Calculated properties

Crystal & Space group & System & Functional & Calculated E$_g$ [eV] \\
\hline
Sc$_3$Pd$_2$Ni & P4/mmm, No. 123 & uniaxial strain ε = -1% along [110] & HSE & 0.00 \\
RbK2YI6 & R-3 & - & TPSSh & 4.42 \\
Cs4AuBr3 & Cmmm & - & HSE & 3.91 \\
MgLaAlPb2 & P3m1 & - & HSE & 0.00 \\